Simulation summary

HSE06 predicts that the (11-20) surface of Na5HCl4 [R-3m] (7.8 Å film) has an EA of 1.44 eV. PBEsol predicts that orthorhombic ZnO(0 0 1) [Pnma] (5.2 Å slab) has an EA of 3.94 eV. In experiments on ZnO (wurtzite, P63mc), the electron affinity is 4.35 eV. HSE06 gives a neutral Se-on-Te antisite defect in a sheet of Hf3S2SeTe3 (periodic cell with 36 atoms) (remark: doubtful) an EA of 4.60 eV. HSE12s predicts that orthorhombic ZrCuGaSe3(1 1 0) [Cmcm] (10.8 Å slab) has an EA of 4.15 eV. r2SCAN gives trigonal Cs2KI3(10-10) [P-3m1] (13.6 Å slab) an EA of 1.92 eV. HISS+SOC gives a sheet of ZrTeS4 [P2/m] (1 layer) an EA of 4.65 eV. rev-vdW-DF2 gives orthorhombic CdZnSe2(1 0 0) [Pmn21] (4.1 Å slab) an EA of 3.86 eV. LDA predicts that wolframite-type GaTaO4(0 0 1) (5.0 Å slab) has an EA of 4.41 eV. HSEsol predicts that tetragonal CsAuC2(1 1 0) [P4/mmm] (6.7 Å slab) has an EA of 2.23 eV. PBEsol gives a (001)-oriented film of In2HfO5 (approximately 11 Å thick, indexed in the ordered unit cell, with Ga on the outermost In sites) an EA of 4.71 eV. HSE06+D3 predicts that a nanosheet of trigonal InGeS3 [P-31m] (number of layers: 1) has an EA of 4.13 eV. LDA gives rhombohedral Ga4BP5(11-20) [R3m] (3.7 Å slab) an EA of 4.00 eV. r2SCAN predicts that rhombohedral CsRbAuCl(11-20) [R3m] (9.6 Å slab) has an EA of 1.48 eV. r2SCAN gives rhombohedral Cd4HgSTe4(11-20) [R3m] (4.5 Å slab) an EA of 3.42 eV. PBEsol predicts that cubic Li2O(1 1 0) [Fm-3m] (8.1 Å slab) has an EA of 1.44 eV. N12-SX gives tetragonal Cs2PbF2Cl2(1 0 0) [I4/mmm] (4.9 Å slab) an EA of 1.07 eV. HISS gives monoclinic YHOSe(0 1 0) [P21/m] (17.8 Å slab) an EA of 1.87 eV. PBEsol gives the (001) surface of Ge2Si3 [C2/c] (6.2 Å film, hydrogen-capped) an EA of 3.19 eV. HSEsol predicts that monoclinic FeNb2O6(0 1 0) [C2/m] (3.7 Å slab) has an EA of 3.42 eV. PBEsol gives a nanosheet of Bi2Sb2TeSe5 an EA of 4.98 eV. PBEsol gives rhombohedral OsTlO3(10-11) [R-3] (9.0 Å slab) an EA of 3.55 eV. TASK gives a neutral Se-on-Br antisite defect in a sheet of PtSe2Br2 (periodic cell with 20 atoms) (remark: doubtful) an EA of 5.62 eV. rVV10 gives a sheet of VSe2 [P-6m2] (1 layer) an EA of 5.38 eV. PBEsol gives cubic IrPTe(0 0 1) [P213] (15.1 Å slab) an EA of 4.67 eV.